Calculated properties

## TaZr2Mn (Immm)
MACE-MPA-0 (machine-learned potential) results
Hill shear modulus: 40.84 GPa
isotropic Young's modulus in the Voigt–Reuss–Hill (VRH) scheme: 111.2 GPa
VRH Poisson's ratio: 0.362
vL (polycrystal): 4.431 km s⁻¹
aggregate shear-wave velocity VS: 2.061 km s⁻¹
Debye temperature ΘD from the average sound velocity: 263.4 K

## ZrGe2O6 (Cm)
rigid-ion Morse (force field) results
remark: doubtful
Hill shear modulus: 118.1 GPa
isotropic Young's modulus in the Voigt–Reuss–Hill (VRH) scheme: 301.0 GPa
VRH Poisson's ratio: 0.274
vL (polycrystal): 8.229 km s⁻¹
aggregate shear-wave velocity VS: 4.592 km s⁻¹
Debye temperature ΘD from the average sound velocity: 685.5 K